{"compound": "BiIn2O3ClF2", "space_group": "Pbcm", "method": "r²SCAN+rVV10", "net moment [μB/atom]": 0.0}
{"compound": "P28S5", "space_group": "Pc, No. 7", "method": "r²SCAN+rVV10", "net moment [μB/atom]": 0.0}